Calculated properties

Pb2P2Se6 [P21/c], (011) surface / r2SCAN+rVV10 / VBM depth below vacuum 5.74 eV
Sr4PdCu3 [P-6m2, No. 187] / DFT-r2SCAN / total magnetic moment per atom 0.00 μB per atom